First-principles data

Al(CH3)3 adsorbed on Al/Ni-terminated NiAl(110) precovered with 22.4 Ni per nm², 0.94 nm² cell by optB88-vdW//rev-vdW-DF2 (remark: the same calculation in rev-vdW-DF2 missed its lab check on clean surfaces; the surface itself rearranges; the program warned about an electronic state; the layer rearranges into a higher form than its reference, and a lower one may exist; an adsorbed state may be short-lived) => adsorbate binding energy (negative = attractive) -2.37 eV, E_ads − E_ads(clean surface), positive if weaker -1.44 eV
uncovered (0001) face of ruthenium, band of the in-plane vibration of H bonded to three Ru (the lower in wavenumber of 2 such; one mode per cell) at the reacting site before the step Et* + H* → C2H6 (earlier: C2H6 dissociates at a bond to H), in-plane cell area of 1.0 nm² by GGA-PBEsol (remark: such values missed their lab check in r2SCAN+rVV10) => harmonic normal-mode frequency 807 cm⁻¹
clean W(110) vs. a-Si3N4 bearing 4.3 NH2/nm² and 4.3 NH/nm², initial uptake of MoCl5 after the inhibitor N,N-dimethylaniline (100 Pa; a full layer wherever it stays), under 10 Pa of precursor by transition-state theory on r²SCAN+rVV10 (no better than guessing on published processes) (remark: this method missed its lab check on sticking probabilities; first steps on ideal surfaces, not a film's selectivity; one patch of a glass that a learned potential made; the limits are for a further step that takes 1 s or no time; the slab has a lower form; this approach missed its lab check on selectivity; uptake on Si3N4 may be too high; uptake on W(110) may be too high) => lower limit of log_10[R_uptake(W(110))/R_uptake(Si3N4)] at 550 °C -0.7, log10(uptake rate on W(110) / uptake rate on Si3N4) at 550 °C, upper limit 0.5
surface product of WCl5 + N-H* → N-WCl4* + HCl on a-Si3N4 with 4.3 NH2 and 4.3 NH sites per square nanometer, reaction WCl4* + H2 → WHCl3* + HCl, in-plane cell area 1.16 nm², pressure of the gas 10 Pa by transition-state theory on rev-vdW-DF2//r²SCAN+rVV10 (remark: not checked against measurements; its edge-sharing tetrahedra may be unusually reactive; one patch of a glass that a learned potential made; the slab has a lower form) => log₁₀ of the net reaction rate per surface site (s⁻¹) at 150 °C, side reactions ignored -11.6, log₁₀ of the net reaction rate per surface site (s⁻¹) at 250 °C, side reactions ignored -8.9, log₁₀ of the net reaction rate per surface site (s⁻¹) at 350 °C, side reactions ignored -7.1, log₁₀ of the net reaction rate per surface site (s⁻¹) at 450 °C, side reactions ignored -5.8